Computed values

When the reaction MoCp(CO)(NO)* → MoCp(CO)* + NO* on Mo(110) is calculated with harmonic transition-state theory on r2SCAN+rVV10//rev-vdW-DF2 (remark: the same calculation in rev-vdW-DF2 missed its lab check on barriers; an earlier saddle may be higher), the decadic logarithm of the forward rate coefficient in s⁻¹ at 200 °C is 2.8, the decadic logarithm of the forward rate coefficient in s⁻¹ at 300 °C is 4.6 and the decadic logarithm of the forward rate coefficient in s⁻¹ at 400 °C is 5.9.
We ran harmonic transition-state theory on rev-vdW-DF2 on the reaction Hf(HBr)(NH)* → Hf(NH)* + HBr* on Hf/N-terminated HfN(100) (remark: this method missed its lab check on barriers; the program warned about an electronic state; a pose with a barely broken bond is lower; a lower path, on which other bonds change too, may exist; a reactant or product has no intact minimum) and found that its decadic logarithm of the forward rate coefficient in s⁻¹ at 200 °C is 6.0, its decadic logarithm of the forward rate coefficient in s⁻¹ at 300 °C is 7.1 and its decadic logarithm of the forward rate coefficient in s⁻¹ at 400 °C is 7.8.